First-principles data

tetragonal Mn6FeIr (space group P4/mmm) by r2SCAN -> PDOS(E_F) of manganese 3d orbitals per eV per atom of Mn 0.36, PDOS(E_F) of iron 3d orbitals per eV per atom of Fe 0.40, PDOS(E_F) of iridium 5d orbitals per eV per atom of Ir 0.20
triclinic CsGaSn2F8 (space group P-1) by r2SCAN with spin–orbit coupling -> r2SCAN+SOC band gap 3.36 eV
rhombohedral Y2Zn2Se (space group R-3m) by r2SCAN -> nearest-neighbour spacing d(Zn–Zn) 2.38 Å, nearest-neighbour bond length d(Y–Se) 2.94 Å
orthorhombic La4AgAu3 (space group Pmm2) by r2SCAN -> enthalpy of formation -0.74 eV per atom
ScNbRh2Bi2 (space group Pmn21) by r2SCAN -> rate of change of the band gap with pressure 1.0 meV/GPa, calculated band-gap deformation potential dE_g/d ln V -0.13 eV, calculated volume deformation potential of the minimum direct band gap -1.14 eV, bulk modulus (K) 129 GPa
orthorhombic Sr2Pt3Zn5 (space group Ibam) by r2SCAN -> interband contribution to ε_2 at 3 eV 8.7, interband contribution to ε_2 at 5 eV 4.3
orthorhombic Ba2SrGe6 (space group Immm) by r2SCAN -> PDOS(E_F) of barium 5d orbitals per eV per atom of Ba 0.22, PDOS(E_F) of strontium 4d orbitals per eV per atom of Sr 0.40, PDOS(E_F) of germanium 4s orbitals per eV per atom of Ge 0.006, PDOS(E_F) of germanium 4p orbitals per eV per atom of Ge 0.27
trigonal Nb2V4W3 (space group P-3m1) by r2SCAN -> interband contribution to ε_2 at 0.5 eV 56, interband contribution to ε_2 at 0.75 eV 24, interband contribution to ε_2 at 1 eV 20, interband contribution to ε_2 at 1.25 eV 21, interband contribution to ε_2 at 1.5 eV 24, interband contribution to ε_2 at 2 eV 25
Rb2PtF4 (space group P4/mmm) by r2SCAN -> spin-orbit-corrected cohesive energy E_coh 3.76 eV per atom
hexagonal Ba3(BO3)As (space group P6_3/mmc) by r2SCAN with spin–orbit coupling -> valence-band spin splitting 0.00 meV, linear spin-splitting coefficient for holes 0.00 eV Å, spin-splitting energy ΔE (CB) 0.00 meV, k-linear conduction-band spin-splitting coefficient 0.00 eV Å
monoclinic Li2Pb3US6 (space group C2/m) by r2SCAN -> average volume per atom 23.9 Å^3/atom
Ca6IrAg5 (space group Cmmm) by r2SCAN -> energy width ΔE of the hyperbolic window 0.00 eV, mean imaginary dielectric constant ε₂ due to interband transitions at wavelengths of 800 to 2500 nm 21
CdZn3Te4 (space group P-43m) by HSE06 -> calculated energy band gap 2.04 eV
monoclinic Ba3Bi2(PO4)4 (space group C2/c) by r2SCAN -> hole effective mass at 4° from the a axis 14 m₀, effective mass of holes in the b direction 32 m₀
YPd9Sn2 (space group P4/mmm) by r2SCAN -> plasma energy ħω_p 2.89 eV, Fermi velocity v_F (rms) 5.72 ×10⁵ m/s, ρ_0 × λ 34.9 ×10⁻¹⁶ Ω m², ħω_p,min 2.47 eV, Drude plasma energy (maximum over directions) 3.07 eV, ρλ product along the best axis 31.1 ×10⁻¹⁶ Ω m²
triclinic NaTi8O13 (space group P1) by r2SCAN+U -> Ti 3d orbital occupancy per atom 2.1, DOS-weighted average of E − E_VBM over occupied Ti 3d states -3.95 eV, O 2p orbital occupancy per atom 5.0, DOS-weighted average of E − E_VBM over occupied O 2p states -5.23 eV